Simulation summary

the (100) CoAl₅Te₃O₁₈ surface (C2/m, #12) (no spin) was studied in r²SCAN, where its surface energy σ equals 1.6 J m-2. The (110) surface of K2IrTaO6 (Fm-3m) was studied in r²SCAN, where its surface energy σ equals 1.3 J m-2. Yb₂HfO₄ (Pbam, #55) was studied in HSE, where its calculated band gap Eg equals 1.3 eV. Within r²SCAN, SiTe₂ (Fdd2, #43) (temperature: 300) is found to have a phonon thermal conductivity κph in the direction where it is highest, from the Boltzmann equation with r2SCAN at 300 K of 0.43 W m⁻¹ K⁻¹, an isotropic average of the lattice thermal conductivity tensor at 300 K without isotopic disorder (phonon Boltzmann equation, r2SCAN meta-GGA) of 0.35 W m⁻¹ K⁻¹, a four-phonon scattering rate of heat-carrying phonons normalized to their total rate at 300 K (Boltzmann equation, r2SCAN functional) of 22.0 %, a phonon MFP at 50% of cumulative κL at 300 K from the Boltzmann transport equation with r2SCAN of 3.4 nm, a κL along a at 300 K (BTE, r2SCAN) of 0.43 W m⁻¹ K⁻¹ and a phonon thermal conductivity along b at 300 K from r²SCAN Boltzmann transport calculations of 0.39 W m⁻¹ K⁻¹.